Computed values

With DFT-HSE06, we obtain for Hf5Cr in Cmmm (on the lattice of Ti5Cr) a density of states within about 0.2 eV of the Fermi level of 0.699 states/eV per atom.